First-principles data

an isolated slab of 6 cation layers cleaved from bulk brookite TiO₂ parallel to (010) (indices defined for lattice constants 9.2, 5.4, 5.1 Å, nothing adsorbed) was studied in LDA on r2SCAN+rVV10 geometries (remark: not checked against measurements; these methods wrongly put other TiO2 phases below rutile), where its excess energy over the rutile-type (P42/mnm) bulk crystal equals 259.4 meV per cation and its energy of the bulk counterpart above bulk rutile (P42/mnm) equals -31.7 meV per cation.